Calculated properties

Compound, System, Method, Remark, Result
non-crystalline In–Ga–Zn oxide with [In]:[Ga]:[Zn] = 1:2:1, "Ga atom (neighbours O at 1.86, 1.87 and 1.94 Å; H at 2.19 Å; nearest metal Zn at 2.72 Å; 1.88 Å from the defect) with the most spin in its sphere at an O vacancy holding one H (charge 0; as H on metal; the missing O was bonded to 2 In and 1 Ga; nearest metals Zn at 1.7 Å, Ga at 1.9 Å, In at 2.4 Å, In at 2.5 Å and In at 3.8 Å)", LAK on r²SCAN geometries, a learned potential made the glass; it may ionize in a larger cell; this form is never the stable one in HSE06, net s spin on the atom (in its PAW sphere) 0.136 electrons; net p spin on the atom (in its PAW sphere) 0.095 electrons; net d spin on the atom (in its PAW sphere) 0.002 electrons
"amorphous MoO3, OH coverage 4.1 nm⁻² (native MoOx model)", "reaction HfCp2Me2 → Hf(C5H5)2Me* + Me* (HfCp2Me2 = bis(cyclopentadienyl)dimethylhafnium), 1.46 nm² surface unit cell, gas-phase pressure of 10 Pa", transition-state theory on r²SCAN+rVV10, "this method missed its lab check on sticking probabilities; an upper limit; from a constrained structure, not a true saddle; one patch of a glass that a learned potential made; with estimated vibrations", "log10 of the net rate per site in s⁻¹, ignoring competing reactions (150 °C) -3.9; log10 of the net rate per site in s⁻¹, ignoring competing reactions (250 °C) -3.5; log10 of the net rate per site in s⁻¹, ignoring competing reactions (350 °C) -3.3; log10 of the net rate per site in s⁻¹, ignoring competing reactions (450 °C) -3.1"
SiH3OC(CF3)(CHC(CF3)(O))/Cu(111), -, rev-vdW-DF2, -, zero-point energy change on adsorption -0.07 eV; net Bader charge on the adsorbate -1.02 e; work function change on adsorption (one adsorbate per 1.41 nm²) -0.02 eV; highest harmonic wavenumber of the adsorbate 3086 cm-1
gas-phase reaction HfCpCl3 + cyclo[NHSiH2NHSiH2] → Hf(NHSiH2NHSiH2Cl)CpCl2, second reactant: a molecular model of a silazane ring of two Si; surface modeled: silicon nitride, ωB97X-D3(BJ), a structure keeps a stray imaginary mode, Si-N distance (reacting bond in the second reactant) 1.73 Å; Si-N Mayer bond order (reacting bond in the second reactant) 1.05; Hirshfeld charge on the Si at the reaction site in the second reactant 0.42 e
reaction Ir(Cp)* + H* → Ir* + CpH* on Ir(211), -, optB88-vdW//rev-vdW-DF2, the same calculation in rev-vdW-DF2 missed its lab check; the saddle is mainly another motion than the bond's breaking, activation barrier from the separately adsorbed reactants 1.50 eV
the aqueous reaction Si(OH)2(CH3)(OSiH3) + HF → CH4 + SiF(OH)2(OSiH3), "undissociated molecules at 1 mol/L in pure water, no explicit solvent", PBE0-D3(BJ)/SMD//B3LYP-D4, checked against only a few measurements; the continuum hydrates HF too weakly, Gibbs energy of reaction at 25 °C -125.2 kJ/mol
"O adsorbed on clean Al(111), coverage 4.8 nm⁻²", A = 0.83 nm² per surface cell, r²SCAN+rVV10, -, number of broken back bonds in the cell 0.0
Zn (single atom) / free-standing pristine 1L 1H-WS2, transition state for permeation through the layer, r²SCAN+rVV10, -, deformation energy of the sheet 7.57 eV
BHF* dissociation to BH* + F* at the (111) surface of molybdenum, -, r²SCAN+rVV10//rev-vdW-DF2, the same calculation in rev-vdW-DF2 missed its lab check, activation barrier from the adsorbed reactant 0.39 eV
an O vacancy near the interface of Hf0.5Zr0.5O2/SiO2 on Si(001), "0.1 Å into the amorphous SiO2 from interface 2, the first interface of SiO2 with Hf0.5Zr0.5O2, total charge 0, reaction: the O vacancy + H2 → 2 H on its cations", r²SCAN+rVV10, one path at one site in one model; not checked against measurements, forward barrier 0.32 eV; reverse barrier 2.47 eV; reaction energy (final less initial state) -2.14 eV
perovskite SrTiO3 with 1 Mg for Sr in 8 formula units, "stress-free, space group Amm2", DFT (LDA), not checked against measurements, theoretical band gap 2.16 eV
Cu interstitial at the (10-12) twin boundary in WC-type TaN, "optimal segregation site, A = 0.69 nm² per solute atom", DFT (r2SCAN), -, shortest Cu-N distance from the solute 1.94 Å; shortest Cu-Ta distance from the solute 2.35 Å; Bader charge of the Cu solute -0.98 e; Hirshfeld magnetic moment of the Cu solute 0.00 μB; Voronoi volume of the Cu solute 12.7 Å³
reduced-density amorphous InGaZnO4 (ρ = 5.24 g cm⁻³), "O atom (bonded to 2 In and 2 Zn at 1.99 to 2.25 Å), sample 5, generated by quenching, no defect introduced", r²SCAN with semicore states, such values missed their lab check; a learned potential made the glass, quadrupole coupling C_Q of ¹⁷O -1.90 MHz
Si-O bond-breaking step in wet etching of low-k SiCOH (modeled by the Si(CH3)2(OH)-OSi(OH)3 cluster) by HF in water, "explicit solvation by 3 further H2O, 1 mol dm⁻³ etchant, by an associative mechanism", LC-ωPBE-D3(BJ)/SMD//B3LYP-D4, this method missed its lab check, "Gibbs energy of the reactant complex relative to the separated reactants (25 °C) 13.6 kJ/mol; Gibbs energy of the first transition state relative to the separated reactants (Si-F forms, 25 °C) 88.1 kJ/mol; Gibbs energy of the intermediate relative to the separated reactants (adduct, 25 °C) 72.6 kJ/mol; Gibbs energy of the second transition state relative to the separated reactants (Si-O breaks and H transfer, 25 °C) 81.3 kJ/mol; Gibbs energy of the product complex relative to the separated reactants (25 °C) 14.5 kJ/mol"
"stack of α-In2Se3 (fourfold side up), α-In2Se3 (fourfold side down) and α-In2Se3 (fourfold side down) (bottom to top) in AcBbA BaAcB AbBcA stacking", "registry given bottom first, anions in caps", r²SCAN+rVV10, "not checked against measurements; rough, as the gap is nearly or fully closed", share of the conduction band minimum on layer 2 from the bottom 52 %; share of the conduction band minimum on layer 3 from the bottom 5 %
clean Ru(0001) surface, "HfCl4 adsorbed on a full inhibitor layer of pivalic acid (bound by tBuCOOH → C5H9O2* + ½ H2; 3.8 per nm²), less one molecule per cell,, 1.57 nm² surface unit cell, gas-phase pressure of 10 Pa", transition-state theory on r²SCAN+rVV10, not checked against measurements; it binds more strongly between the inhibitors; with estimated vibrations, "log10 of the equilibrium fractional coverage by the intact molecule, ignoring reactions (250 °C) -8.1"
amorphous SiO2 with a surface OH density of 4.1 nm⁻², "C atom (in C3H8HfN; bonded to 2 H, N and C) of the adsorbed product of the step O-H* + (O)2Hf(NEtMe)2* → (O)3Hf(NEtMe)* + HNEtMe (earlier: Hf(NEtMe)4 binds at O-H and loses NEtMe as HNEtMe, then the grafted group loses NEtMe as HNEtMe to another O-H), surface coverage 0.69 nm⁻²", r²SCAN+rVV10, "one small patch, and a learned potential made the glass; the surface is metastable, as it has a lower form; the product may have lower forms", bond length C-H 1.10 Å; bond length C-N 1.46 Å; bond length C-C 1.52 Å; height above the adsorbate-free surface's top heavy atom 2.8 Å
neutral In atom interacting with a neutral Xe atom in vacuum, "state: lowest found, energy reference: free atoms", scalar-relativistic LDA, not checked against measurements, interaction energy (1.4 Å apart) 60.46 eV; interaction energy (1.5 Å apart) 42.20 eV; interaction energy (1.6 Å apart) 29.68 eV; interaction energy (1.8 Å apart) 14.80 eV; interaction energy (2 Å apart) 7.361 eV; interaction energy (2.2 Å apart) 3.585 eV
decomposition of surface-bound CH2CHCHC to CHCHCHC* and H* on Ru/Si-terminated CsCl-type RuSi (110), -, RPBE//rev-vdW-DF2, not checked against measurements, reaction energy (each species adsorbed separately) 0.64 eV
the reaction CH2NH2* → CHNH2* + H* on W(110), -, rev-vdW-DF2, not checked against measurements, reaction energy (each species adsorbed separately) -0.42 eV
gas-phase dissociative ionization e⁻ + WO2(OMe)2 → WO2(OMe)⁺ + OCH3 + 2 e⁻, -, ωB97M-V//ωB97X-D3(BJ), not checked against measurements, thermochemical threshold energy at 0 K 13.38 eV
one Se atom on free-standing graphene with a six-atom hole (one ring) whose 6 rim atoms are replaced by N, at its deepest site, r²SCAN+rVV10, -, distance from the sheet's mid-plane 0.00 Å; Bader charge of Se 0.87 e; magnetic moment in the PAW sphere of Se 0.02 μB; shortest distance from the guest Se to the sheet's N 1.99 Å; largest displacement of an atom of the sheet 0.09 Å
intermediate in the aqueous oxidation of the Si-Si bond of Si(OH)F2-SiH3 (a cluster model of silicon) by peracetic acid, "3 further explicit waters, etchant at 1 mol/L, multistep oxidation; at this point: adduct", B3LYP-D4/C-PCM, -, Si-Si distance (bond to the leaving group) 2.362 Å
"gaseous AlC6H16NO, the monomer of Al2(dmae)2(Me)4", "from the crystal with space group Pccn, 4 formula units per primitive cell, hypothetical packing copied from the In analogue", rev-vdW-DF2, -, dipole moment 5.10 D; lowest harmonic wavenumber 56 cm-1
"bare Si0.5Ge0.5(100), with buckled dimers (p(2×2))", "recoil ejection of Si from the surface, kick along the outward normal to the Si atom, which has 2 Si-Ge and 1 Si-Si bonds to the surface and lies 0.90 Å below the highest atom, 1.22 nm² cell at 0 K, one trajectory after a recoil of 6.718 eV", r²SCAN molecular dynamics, -, magnetic moment within the Si's atomic spheres (at 88.49 fs) 0.52 μB; magnetic moment within the Si's atomic spheres (at 116.31 fs) 0.55 μB; magnetic moment within the Si's atomic spheres (at 156.06 fs) 0.56 μB
S-substitutional Br in freestanding ML 1T-PtS2, -, hybrid DFT (HSE06), "a hybrid suits the metal reservoir poorly; a lower bound, as the guest's own compounds aren't counted; not checked against measurements", "formation energy when neutral (Pt-rich, with Br from solid Br) 0.19 eV; formation energy when neutral (S-rich, with Br from solid Br) 0.90 eV"
aqueous cleavage of the Si-O bond of Si(OSiH3)(OH)2-OSiH3 (a cluster model of SiO2) by water (helped by NH4⁺), "explicit solvation by 3 further H2O, 1 mol dm⁻³ etchant, by an associative mechanism", PBE0-D3(BJ)/SMD//B3LYP-D4, "this method missed its lab check; in ωB97M-V/SMD it lies below a neighboring minimum, so is no barrier from that side", "Gibbs energy of the first transition state relative to the separated reactants (Si-O forms, 25 °C) 67.8 kJ/mol; Gibbs energy of the third transition state relative to the separated reactants (H transfer, 25 °C) 78.3 kJ/mol"
gas-phase dissociative electron attachment e⁻ + GeCl2(NEt2) → GeCl2⁻ + NEt2, -, PBE0-D3(BJ)//ωB97X-D3(BJ), not checked against measurements, thermochemical threshold energy at 0 K -0.25 eV
unimolecular decomposition TaCl4(OSiH3)⁻ → Cl⁻ + TaCl3(OSiH3) in vacuum, -, ωB97M-V//ωB97X-D3(BJ), not checked against measurements, dissociation energy at 0 K 2.63 eV
the aqueous cleavage of the Si-Si bond of Si(SiH3)2(OH)-SiH3 (a cluster model of silicon) by F⁻ with NH4⁺, "3 further explicit waters, etchant at 1 mol/L, its parts already together, an alternative to the lowest path found, direct path with no adduct", ωB97M-V/C-PCM//B3LYP-D4, "this method missed its lab check; rough, as a constrained structure stands in for a saddle", Gibbs energy barrier at 25 °C (largest rise from the reactants or any minimum reached first) 79.5 kJ/mol
splitting of chemisorbed PH2 into adsorbed PH and a hydrogen adatom on Al-terminated θ-CuAl2(001), -, RPBE//rev-vdW-DF2, not checked against measurements, reaction energy (each species adsorbed separately) -0.39 eV
gaseous Mo(C2H5)F4, -, ωB97M-V//ωB97X-D3(BJ), -, ground-state spin multiplicity 2